DFT results

zirconium telluride (Zr5Te4) (I4/m) / r²SCAN+rVV10 / E_form -0.98 eV per atom
CoSeBr2 (Immm) / r²SCAN+rVV10 / E_form -0.10 eV per atom
nickel manganese oxide (Ni3MnO4) (Cmmm), double counting: following, kelvin: 600 / PBEsol+DMFT at 600 K / magnetic-ion contribution to the states at the poorer edge of the DMFT gap (0 if there is no gap or a wide band sets it) 0.0 %
ZnGeSbP (P2221) / r²SCAN+rVV10 / highest hole effective mass in any crystal direction 0.41 mₑ / separation ΔE between the top valence band and the next lower band at the hole band edge 0.02 eV / minimum interband spacing to the next-higher band over near-edge electron states 0.00 eV / smallest energy separation to the next band among states near the valence band maximum 0.00 eV / magnitude of the exchange splitting of the conduction band edge 0.00 eV / depth of the highest opposite-spin valence state below the valence band maximum 0.00 eV
rhombohedral dichromium trisulfide / DFT (r2SCAN) / conduction-band density of states effective mass 1.16 mₑ / electron effective mass in the lightest direction 0.61 mₑ / effective electron mass m_n* in the direction of largest mass 1.58 mₑ / energy separation to the next conduction band at the CBM 0.00 eV / density of states effective mass of holes m_dh 1.55 mₑ / m_h* along the lightest direction 1.11 mₑ
InAl(BO3)2 (R-3) / hybrid DFT (HSE06) / ε_∞ 3.19 / wavenumber of the lowest optical phonon at the Γ point 199 cm-1 / max. Gamma-point phonon frequency (incl. LO/TO splitting) 1443 cm-1
TaVN2 (P-6) / DFT (r2SCAN) (remark: the magnetic order is undecided) / net magnetization 0.00 μB/atom
Ruddlesden-Popper Sr2CoO4 / DFT (r2SCAN) / E_form -2.29 eV per atom
lanthanum tantalum fluoride (LaTaF8) (P-4) / DFT (r2SCAN) / volumetric mass density 6.39 g/cm³ / cohesive energy per atom 5.77 eV per atom
Be(N3)Cl (Pnna) / r²SCAN+rVV10 / computed VBM–CBM gap 4.73 eV
lithium aluminum diselenide (LiAlSe2) (Pna21) / DFT (r2SCAN) / V/N 23.3 Å3/atom
chromium iron boride (Cr2Fe3B4) (Immm) / DFT (r2SCAN) / E_form -0.25 eV per atom
CaPb2Br6 (P312) / rev-vdW-DF2 / computed minimum vertical gap between the valence and conduction bands 3.07 eV
Rh2Be (I4/mmm) / r²SCAN with the coupling to phonons / γ (r2SCAN) 11.22 mJ/(mol K²)
Li11O4(PO4) (P2) / DFT (r2SCAN) / volumetric mass density 2.21 g/cm³ / cohesive energy per atom 4.25 eV per atom
Mo3Te2O15 (Cc) / DFT (r2SCAN) / ε_∞ 5.41 / lowest optical phonon frequency 57 cm-1 / max. Gamma-point phonon frequency (incl. LO/TO splitting) 1026 cm-1 / largest principal value of Z*(Mo) 8.17 e / largest principal refractive index 2.47